Computed values

According to r2SCAN+rVV10, rutile TiO2 with 1 Er for Ti and 1 F for O in 8 formula units (lowest arrangement found, stress-free, space group Cm, the ideal rutile cell's axes a ≤ b) (remark: not checked against measurements) has an a of 4.668 Å, a b-axis lattice constant of 4.668 Å, a lattice parameter c of 3.021 Å, a V per formula unit of 32.89 Å3 and a largest absolute difference between a cell angle and 90° of 2.4 °.
At the DFT-r2SCAN level, an O atom (bonded to 1 Ga and 2 Zn; 2.66 Å from the defect) at an O vacancy holding one H (charge +1; as H on metal; the missing O was bonded to 1 In and 3 Zn; nearest metals Zn at 1.9 Å, In at 1.9 Å, Zn at 2.0 Å, Zn at 3.1 Å and Zn at 3.2 Å) in amorphous InGaZnO4 of low density (4.75 g/cm³) (remark: such values missed their lab check; a learned potential made the glass) shows a ¹⁷O C_Q of 5.34 MHz and an electric field gradient asymmetry parameter of 0.47.